one Mn atom on free-standing monolayer 1T-ZrS2 with one S vacancy in the upper face by RPBE on r2SCAN+rVV10 geometries (remark: not checked against measurements) -> penetration barrier from above, relative to the landing site 1.56 eV, permeation barrier through the sheet from the lower side, relative to the adsorption site where the atom lands 2.18 eV
one Mn atom on free-standing pristine monolayer h-BN, at 4% biaxial tension by r2SCAN+rVV10 (remark: not checked against measurements; assumes that the spin changes freely) -> through-sheet diffusion barrier from where the atom lands 4.76 eV
one Li atom on substrate-free graphene with a complex of one C vacancy and 3 N substitutionals on its rim sites by RPBE on r2SCAN+rVV10 geometries (remark: not checked against measurements; leaving the opening costs more) -> through-sheet diffusion barrier from where the atom lands 1.31 eV
single Cu adatom on a free-standing pristine 1T-HfS2 monolayer by rev-vdW-DF2 on r2SCAN+rVV10 geometries (remark: not checked against measurements; may not be converged) -> through-sheet diffusion barrier from where the atom lands 2.46 eV
one Li atom on free-standing pristine monolayer 1H-MoS2, at 2% biaxial tension by HSE06+rVV10 on r2SCAN+rVV10 geometries (remark: not checked against measurements; the saddle is unconfirmed; assumes that the spin changes freely) -> through-sheet diffusion barrier from where the atom lands 3.50 eV
one calcium atom on a free-standing graphene sheet with a single carbon vacancy by r2SCAN+rVV10 (remark: not checked against measurements) -> through-sheet diffusion barrier from where the atom lands 5.94 eV
Na/1H-TaS2 monolayer with one upper-face S monovacancy (one Na atom, no substrate) by rev-vdW-DF2 (remark: not checked against measurements) -> penetration barrier from above, relative to the landing site 4.64 eV, permeation barrier through the sheet from the lower side, relative to the adsorption site where the atom lands 4.74 eV
Sb adatom on free-standing 1L 1H-WSe2 with a V_W + 3V_Se defect complex of adjacent sites, cut from the upper face by HSE06+rVV10 on r2SCAN+rVV10 geometries (remark: not checked against measurements; leaving the opening costs more) -> penetration barrier from above, relative to the landing site 1.27 eV, permeation barrier through the sheet from the lower side, relative to the adsorption site where the atom lands 1.12 eV